First-principles data

| crystal | case | theory | remark | quadrupole coupling C_Q of ¹⁷O [MHz] | field-gradient asymmetry η |
|---|---|---|---|---|---|
| amorphous InGaZnO₄ with a low mass density of 5.24 g cm⁻³ | O atom (bonded to 3 In; 3.39 Å from the defect) at an O vacancy (charge 0; the missing O was bonded to 3 In and 1 Zn; nearest metals In at 1.5 Å, In at 2.0 Å, Zn at 2.8 Å, In at 2.8 Å and In at 3.3 Å) | r2SCAN | such values missed their lab check; a learned potential made the glass | 5.57 | 0.49 |